Calculated properties

According to r²SCAN+rVV10, Ac3Au3As4 (space group #220) has a volume of 25.3 Å³/atom.
At the r2SCAN level, LiCa4SnGe2 (space group #140) shows a magnetic moment per atom of 0.06 μB per atom.
According to r2SCAN, InWO4 (space group #2) has a computed E_gap of 0.77 eV.
At the r²SCAN+rVV10 level, Rb2CuInCl6 (space group #225) shows a formation energy from the elements of -1.67 eV atom⁻¹.